Relaxed structures from a DFT study of Ag on Mg's site in MgZnO2 (Pmc21)

They can include metastable forms and reference structures, such as a clean host or a free molecule. Learned potentials proposed many of the starting structures, and made any amorphous part.

A periodic cell (AgMg15O32Zn16, charge -1), relaxed in DD-RSH-CAM:
64
Lattice="-6.5291 5.614 5.1527 -6.5291 5.614 -5.1527 -6.5291 -5.614 5.1527" pbc="T T T"
Mg -9.784 4.672 -2.579
Mg -6.526 4.672 -2.51
O -8.182 3.743 -1.979
O -4.869 3.743 -1.979
O -9.804 6.52 -1.962
Mg -6.526 0.94 -0.007
Mg -9.781 0.956 0.012
Mg -3.271 0.956 0.012
Zn -8.181 3.719 -0.002
Zn -4.871 3.719 -0.002
Zn -11.405 3.773 0.017
Mg -13.055 6.573 -0.001
Mg -9.788 6.563 -0.016
Zn -11.421 9.337 0.012
O -8.133 1.836 0.586
O -4.919 1.836 0.586
O -6.526 4.616 0.551
O -13.055 4.715 0.601
O -9.759 4.729 0.62
O -11.409 7.434 0.584
O -11.209 1.998 0.701
O -13.055 10.041 0.731
Mg -6.526 4.618 2.514
Mg -9.797 -0.941 2.573
Mg -6.526 -0.949 2.593
Zn -14.67 1.875 2.623
Zn -11.441 1.875 2.623
Zn -8.168 1.856 2.57
Zn -4.885 1.856 2.57
Mg -13.055 4.678 2.565
Mg -9.782 4.674 2.58
Zn -14.687 7.487 2.564
Zn -11.423 7.487 2.564
O -8.166 -1.845 3.163
O -4.887 -1.845 3.163
O -9.777 0.907 3.191
O -6.526 0.921 3.186
O -8.157 3.744 3.158
O -4.894 3.744 3.158
O -14.685 3.8 3.17
O -11.426 3.8 3.17
O -16.319 6.541 3.191
O -13.055 6.541 3.179
O -9.791 6.541 3.191
O -13.055 0.927 3.281
Ag -6.526 -4.68 5.016
Mg -9.793 0.949 5.137
Zn -14.689 3.775 5.142
Zn -11.421 3.774 5.142
Zn -8.176 -1.841 5.169
Zn -8.16 3.723 5.165
Mg -13.055 0.947 5.332
O -8.172 1.82 5.737
O -14.738 1.906 5.691
O -11.373 1.906 5.691
O -9.822 -0.884 5.773
O -16.324 4.701 5.761
O -13.055 4.703 5.778
O -9.786 4.701 5.762
O -8.373 -3.615 5.854
Mg -9.799 -0.94 7.732
Zn -14.727 1.898 7.688
Zn -11.383 1.898 7.688
O -13.055 0.918 7.815

A periodic cell (AgMg15O32Zn16, charge +3, net moment 2 μB), relaxed in DD-RSH-CAM with forces of up to 0.17 eV/Å left:
64
Lattice="-6.5291 5.614 5.1527 -6.5291 5.614 -5.1527 -6.5291 -5.614 5.1527" pbc="T T T"
Mg -6.526 4.643 -2.476
O -8.17 3.759 -1.993
O -4.882 3.759 -1.993
O -9.824 6.531 -1.961
Mg -9.707 0.898 -0.054
Mg -3.346 0.897 -0.054
Ag -13.055 0.947 0.013
Mg -6.526 0.956 -0.038
Zn -8.16 3.759 -0.022
Zn -4.893 3.759 -0.022
Zn -11.418 3.861 -0.038
Mg -9.788 6.547 0.014
Zn -11.311 9.296 -0.03
Mg -13.055 6.56 0.184
O -8.147 1.862 0.576
O -4.905 1.862 0.577
O -13.055 4.67 0.631
O -9.786 4.685 0.605
O -6.526 4.693 0.583
O -11.409 7.464 0.591
O -13.055 10.153 0.639
O -11.274 1.938 0.66
Mg -6.526 -1.069 2.515
Zn -8.323 1.987 2.483
Zn -4.728 1.987 2.483
Mg -6.526 4.611 2.529
Mg -9.795 -0.946 2.568
Mg -3.257 -0.946 2.568
Mg -13.055 4.646 2.606
Mg -9.806 4.69 2.562
Zn -14.685 7.498 2.588
Zn -11.425 7.498 2.588
Zn -14.69 1.872 2.737
Zn -11.42 1.872 2.737
O -13.055 6.535 3.143
O -8.16 -1.862 3.159
O -4.892 -1.862 3.159
O -13.055 0.911 3.165
O -9.757 0.917 3.191
O -14.702 3.756 3.168
O -11.408 3.756 3.168
O -8.164 3.775 3.162
O -4.888 3.774 3.162
O -16.319 6.54 3.17
O -9.791 6.54 3.17
O -6.527 0.85 3.265
Zn -8.164 -1.753 5.114
Zn -8.271 3.682 5.123
Zn -14.674 3.755 5.149
Zn -11.437 3.755 5.149
Mg -13.055 0.944 5.163
Mg -9.794 0.933 5.167
O -14.686 1.862 5.713
O -11.424 1.862 5.713
O -8.172 1.85 5.743
O -13.055 4.712 5.743
O -8.307 -3.676 5.813
O -9.796 -0.929 5.758
O -16.309 4.699 5.758
O -9.801 4.699 5.758
Mg -9.776 -0.924 7.714
Zn -14.781 1.908 7.672
Zn -11.329 1.908 7.672
O -13.055 0.929 8.229

A periodic cell (AgMg15O32Zn16, charge +3, net moment 2 μB), relaxed in HSE06:
64
Lattice="-6.5291 5.614 5.1527 -6.5291 5.614 -5.1527 -6.5291 -5.614 5.1527" pbc="T T T"
Mg -6.526 4.632 -2.501
O -8.169 3.75 -1.992
O -4.884 3.751 -1.992
O -9.825 6.536 -1.968
Mg -9.722 0.921 -0.036
Mg -3.33 0.921 -0.036
Ag -13.055 0.955 0.016
Mg -6.526 0.961 -0.014
Zn -8.156 3.748 -0.014
Zn -4.896 3.748 -0.014
Zn -11.417 3.837 -0.024
Mg -9.793 6.556 0.026
Zn -11.326 9.305 -0.022
Mg -13.055 6.579 0.064
O -11.341 1.923 0.643
O -8.152 1.874 0.607
O -4.901 1.874 0.607
O -13.055 4.693 0.603
O -9.786 4.68 0.602
O -6.526 4.7 0.582
O -11.418 7.476 0.593
O -13.056 10.206 0.61
Mg -6.527 4.595 2.533
Mg -9.788 -0.965 2.571
Mg -6.526 -0.989 2.55
Mg -3.264 -0.964 2.571
Zn -8.186 1.901 2.554
Zn -4.865 1.9 2.554
Mg -13.055 4.667 2.586
Mg -9.792 4.665 2.57
Zn -14.676 7.483 2.586
Zn -11.434 7.483 2.586
Zn -14.7 1.885 2.686
Zn -11.409 1.886 2.686
O -13.055 0.922 3.146
O -8.153 -1.863 3.169
O -4.898 -1.863 3.169
O -9.756 0.922 3.185
O -6.526 0.932 3.187
O -14.694 3.748 3.164
O -11.417 3.748 3.164
O -8.156 3.743 3.167
O -4.897 3.742 3.168
O -16.325 6.535 3.167
O -13.055 6.537 3.173
O -9.785 6.536 3.167
Zn -8.164 -1.777 5.128
Mg -13.055 0.954 5.149
Zn -8.256 3.691 5.13
Mg -9.788 0.941 5.18
Zn -14.67 3.762 5.15
Zn -11.44 3.762 5.151
O -14.684 1.868 5.719
O -11.426 1.868 5.719
O -8.163 1.862 5.746
O -13.055 4.707 5.75
O -8.24 -3.691 5.796
O -9.796 -0.934 5.755
O -16.314 4.698 5.754
O -9.796 4.698 5.754
Mg -9.789 -0.949 7.723
Zn -14.773 1.92 7.672
Zn -11.336 1.92 7.672
O -13.055 0.932 8.243

A periodic cell (AgMg15O32Zn16, net moment 1 μB), relaxed in HSE06 with forces of up to 0.11 eV/Å left:
64
Lattice="-6.5291 5.614 5.1527 -6.5291 5.614 -5.1527 -6.5291 -5.614 5.1527" pbc="T T T"
Mg -9.779 4.662 -2.567
Mg -6.528 4.633 -2.546
O -9.796 6.525 -1.954
O -8.168 3.744 -1.948
O -4.888 3.744 -1.948
Mg -9.731 0.929 -0.007
Mg -6.528 0.945 0
Mg -3.325 0.93 -0.007
Zn -8.158 3.733 0.034
Zn -4.899 3.733 0.034
Zn -11.399 3.798 0.001
Mg -13.057 6.576 0.021
Mg -9.779 6.568 0.011
Zn -11.411 9.328 0.013
Ag -13.057 1.043 0.058
O -8.129 1.852 0.611
O -4.928 1.851 0.611
O -11.208 1.966 0.641
O -13.057 4.694 0.607
O -9.765 4.717 0.622
O -6.528 4.705 0.628
O -11.406 7.44 0.606
O -13.057 10.095 0.678
Mg -9.807 -0.952 2.586
Mg -6.528 -0.952 2.59
Zn -14.709 1.877 2.606
Zn -11.405 1.877 2.605
Zn -8.157 1.859 2.594
Zn -4.899 1.859 2.594
Mg -6.528 4.636 2.601
Mg -16.323 4.654 2.586
Mg -13.057 4.654 2.579
Mg -9.792 4.654 2.587
Zn -14.68 7.489 2.582
Zn -11.434 7.488 2.582
O -8.168 -1.848 3.169
O -4.889 -1.848 3.169
O -13.057 0.919 3.167
O -9.79 0.912 3.198
O -6.528 0.914 3.203
O -8.166 3.745 3.174
O -4.891 3.745 3.174
O -14.687 3.759 3.184
O -11.427 3.759 3.184
O -16.315 6.528 3.18
O -13.057 6.525 3.182
O -9.799 6.528 3.18
Zn -8.186 -1.816 5.154
Mg -13.057 0.953 5.153
Mg -9.806 0.954 5.163
Zn -14.682 3.747 5.167
Zn -11.433 3.748 5.167
Zn -8.175 3.714 5.165
O -14.681 1.866 5.747
O -11.433 1.866 5.747
O -8.378 -3.647 5.795
O -9.821 -0.897 5.775
O -8.18 1.826 5.759
O -16.315 4.683 5.767
O -13.057 4.696 5.771
O -9.8 4.684 5.767
Zn -14.742 1.903 7.724
Zn -11.372 1.903 7.723
O -13.056 0.957 8.251

A periodic cell (AgMg15O32Zn16, net moment 1 μB), relaxed in DD-RSH-CAM with forces of up to 0.21 eV/Å left:
64
Lattice="-6.5291 5.614 5.1527 -6.5291 5.614 -5.1527 -6.5291 -5.614 5.1527" pbc="T T T"
Mg -6.528 4.639 -2.552
Mg -9.781 4.669 -2.568
O -4.887 3.75 -1.954
O -8.169 3.75 -1.954
O -9.802 6.525 -1.945
Mg -9.72 0.921 -0.008
Mg -6.528 0.936 0.002
Mg -3.337 0.921 -0.007
Zn -8.155 3.734 0.033
Zn -4.901 3.734 0.033
Zn -11.389 3.793 -0.001
Mg -13.057 6.559 0.022
Mg -9.783 6.559 0.016
Zn -11.42 9.331 0.017
Ag -13.057 1.106 0.066
O -8.124 1.848 0.606
O -4.933 1.847 0.606
O -11.197 1.947 0.631
O -13.057 4.677 0.611
O -9.766 4.714 0.629
O -6.528 4.708 0.63
O -11.41 7.435 0.6
O -13.057 10.104 0.684
Mg -9.804 -0.945 2.585
Mg -6.528 -0.946 2.591
Zn -14.724 1.878 2.611
Zn -11.391 1.878 2.61
Zn -8.153 1.862 2.594
Zn -4.903 1.862 2.594
Mg -16.324 4.661 2.587
Mg -13.057 4.659 2.58
Mg -9.79 4.661 2.588
Mg -6.528 4.651 2.603
Zn -14.68 7.488 2.581
Zn -11.434 7.488 2.581
O -8.168 -1.846 3.165
O -4.889 -1.846 3.165
O -13.057 0.927 3.155
O -9.784 0.911 3.208
O -6.528 0.912 3.208
O -14.689 3.763 3.178
O -11.426 3.763 3.178
O -8.163 3.753 3.171
O -4.894 3.753 3.171
O -16.312 6.527 3.183
O -13.057 6.523 3.187
O -9.802 6.527 3.183
Mg -13.057 0.946 5.144
Zn -8.197 -1.821 5.152
Mg -9.802 0.945 5.169
Zn -14.683 3.744 5.167
Zn -11.432 3.744 5.167
Zn -8.166 3.717 5.169
O -14.681 1.857 5.739
O -11.433 1.857 5.738
O -8.39 -3.666 5.784
O -9.82 -0.9 5.781
O -8.175 1.821 5.753
O -16.313 4.681 5.77
O -13.057 4.692 5.775
O -9.802 4.681 5.77
Zn -14.738 1.898 7.723
Zn -11.376 1.898 7.723
O -13.057 0.964 8.269
